Calculated properties

DFT-PBEsol predicts that wurtzite GaN co-doped with Zn (25% of cation sites) and Zr (25% of cation sites) (stress-free, one quasi-random Ga24Zn12Zr12N48 cell, single domain) (remark: the same calculation in r2SCAN+rVV10 missed its lab check) has a piezoelectric strain constant d33 of 28.2 pm/V, a piezoelectric strain constant d31 of -10.2 pm/V, a piezoelectric strain constant d15 of -4.2 pm/V and a thin-film piezoelectric coefficient d33,f along c, substrate-clamped of 15.53 pm/V.
r²SCAN on r²SCAN+rVV10 geometries predicts that a surface Ru atom (bonded to 9 Ru, and to I of the adsorbate; level with the adsorbate-free surface's top heavy atom; one of 3 alike) beside reacted HI (split into I (on Ru) and H (on Ru)) on bare Ru(0001) (coverage 0.99 per nm²) (remark: other products may be lower) has a ground-state Bader charge of Ru of -0.01 e and a final-state Bader charge of Ru, including the core-hole charge of -0.29 e.
vdW-DF2 predicts that CF2(ads) on clean Ni(111) (coverage 1.20 per nm², intact) (remark: the same calculation in r2SCAN+rVV10 missed its lab check) has a ΔE_ads (negative means binding) of -1.89 eV.
rev-vdW-DF2 with HSE06 band edges gives interstitial Mo in B-Nb2O5 (with the pure elements as reservoirs) (remark: a lower state may be missing; an unsure finite-size correction; not checked against measurements) a defect formation enthalpy with the Fermi energy at midgap of -3.64 eV and a ground-state defect charge for E_F − E_V = E_g/2 of 6 e.
r²SCAN-D4/SMD//B3LYP-D4 predicts that the aqueous cleavage of the Ge-H bond of GeH(GeH3)2-H (a cluster model of germanium) by HF2⁻ (3 further explicit waters, etchant at 1 mol/L, direct path with no adduct) (remark: this method missed its lab check; ωB97M-V's barriers for Ge and SiGe are far above those from measured etch rates) has a Gibbs energy of activation at 25 °C taken as the largest increase from the reactants or any preceding minimum of 121.2 kJ mol⁻¹ and a log10 of the reaction rate per bond in 1/s from the Eyring equation at 25 °C with 1 M etchant of -8.4.
optB88-vdW//rev-vdW-DF2 gives the reaction CH3N(CH3)CH2C(CH3)O* → CH3CCH2N(CH3)CH3* + O* on Al/Ni-terminated NiAl(110) (remark: the same calculation in rev-vdW-DF2 missed its lab check) an E_a from the adsorbed reactant of 0.53 eV and a TS energy vs. gas-phase reactant of -1.17 eV.
r²SCAN with half a core hole predicts that an O atom (neighbours Zn at 1.89 Å (which has 4 O), Zn at 1.98 Å (4 O), In at 2.04 Å (6 O), In at 2.15 Å (6 O)) in amorphous In-Zn oxide (In:Zn = 1:1) (defect-free, quenched sample 4, 1 eV broadening, energy scale calibrated to ZnO's measured peak) (remark: such values missed their lab check; a learned potential made the glass) has a photon energy at which the O K-edge absorption cross section first reaches 0.25 Mb of 532.22 eV, an O K-edge XAS centroid (528–548 eV) of 538.90 eV, a location of the 1st of 2 maxima in the O K-edge absorption cross-section of 534.1 eV and an O K-edge absorption peak energy (2nd of 2 peaks) of 537.4 eV.
transition-state theory on rev-vdW-DF2//r²SCAN+rVV10 gives HfCl4 adsorbed on a full inhibitor layer of 3-hexyne (bound by hexyne + H* → C6H11*; 2.8 per nm²), less one molecule per cell, on Cu2O(100) slab with 5.6 bridge-bonded OH per nm² (native Cu oxide model) (1.43 nm² cell, gas at 10 Pa) (remark: not checked against measurements; with estimated vibrations) a log10 of the equilibrium fractional coverage of the molecular (non-dissociated) precursor state at 250 °C, ignoring its reactions of -3.7.
PBEsol on r²SCAN+rVV10 geometries predicts that a free-standing (001) slab of tetragonal (P42/nmc) ZrO2 with 4 cation layers (indexed on a 3.6 × 3.6 × 5.2 Å cell, with 2 H2O taken up on each face per 26 Å² cell) (remark: not checked against measurements) has an energy of the uncleaved crystal above the bulk monoclinic phase (space group P21/c) of 78.7 meV per cation.
rev-vdW-DF2//r²SCAN+rVV10 gives the reaction OH* + MeSO3H → O3SMe* + H2O (surface group's replacement) on hydroxylated m-HfO2(-111) with 2.3 terminal and 2.3 bridging OH groups per nm² (1.31 nm² cell) (remark: not checked against measurements; no saddle was found; the barrier from the intact adsorbed state is unknown) a maximum uphill energy along the full pathway through desorption, from any state to any later one of 1.15 eV.
ωB97M-V//ωB97X-D3(BJ) predicts that the gas-phase ion-pair formation e⁻ + SiH3CH2SiH2Me → SiH3CHSiH2CH3⁺ (rearranged) + H⁻ + e⁻ (parent molecule: 1,3-disilabutane) (remark: not checked against measurements) has a thermodynamic threshold energy at 0 K of 9.33 eV.
DFT-r2SCAN gives an O atom (bonded to 2 In and 1 Ga; 1.88 Å from the defect) at interstitial H (charge -1; as a hydroxyl; nearest metals Ga at 2.5 Å, In at 2.6 Å, Ga at 2.8 Å, In at 3.2 Å and In at 3.3 Å) in amorphous indium gallium oxide with an atomic In:Ga ratio of 1:1 (remark: not checked against measurements; a learned potential made the glass; metals trap two of the electrons, and in HSE06 such forms are almost never as stable as charge +1; without the cell's charged background, about 0.2 eV higher per unit of positive charge; with the core hole its sign may differ) an O 1s binding energy shift without final-state effects, relative to the O average in the defect-free film of -0.22 eV and an O 1s binding energy shift in the initial-state approximation, relative to the same atom without the defect of 0.25 eV.
HISS gives a molecule of O2 occupying an interstice in an amorphous oxide of In and Zn in the atomic ratio 1:2 (at a site beside a void where it rests at charge 0 as a triplet O2 molecule, with O bonded to In at 2.38 Å, and O bonded to In at 2.57 Å, Fermi level at the conduction band minimum, against O2 gas) (remark: a learned potential made the glass; not checked against measurements, and a related check on crystals missed; without dispersion; one site in one model) a formation energy at charge 0 of 1.33 eV, a formation energy at charge -1 of -0.15 eV and a formation energy at charge -2 of -0.66 eV.
transition-state theory on ωB97M-V//r²SCAN+rVV10 gives the reaction H2(g) + CH3* → H* + CH4(g) (exchange with a surface group; the molecule's H atom bonds to the surface group's C atom, and the rest of the molecule stays on the surface) at a surface Ga atom on otherwise clean mixed-dimer GaP(001)-(2×4) surface (a neighbouring P bears H, 2.36 nm² cell) (remark: not checked against measurements) a common logarithm of the barrier-crossing frequency per free site, in s⁻¹, from the gas at 1 Torr and 400 °C of -9.3, a common logarithm of the barrier-crossing frequency per free site, in s⁻¹, from the gas at 1 Torr and 550 °C of -6.9 and a common logarithm of the barrier-crossing frequency per free site, in s⁻¹, from the gas at 1 Torr and 700 °C of -5.2.
optB88-vdW//rev-vdW-DF2 predicts that adsorbed HCHO on Ir(111) (remark: the same calculation in rev-vdW-DF2 missed its lab check; some starts fell apart, so it may be short-lived) has a binding energy to the surface (negative if bound) of -1.03 eV and an energy of formation from CH4(g), H2O(g) and H2(g) of 1.23 eV.
DFT-r2SCAN predicts that O interstitial in an amorphous Ga-Zn mixed oxide (Ga:Zn = 1:1 by moles of metal) (charge 0, as a peroxide ion, with O bonded to Zn at 1.96 Å, Zn at 1.98 Å, and O bonded to Ga at 1.91 Å, Zn at 2.17 Å) (remark: a learned potential made the glass) has an O–O bond length of 1.504 Å, a highest harmonic LVM wavenumber of the defect in a rigid host of 842 cm^-1 and a mean Bader atomic charge Q_B of the specified O atoms of -0.71 e.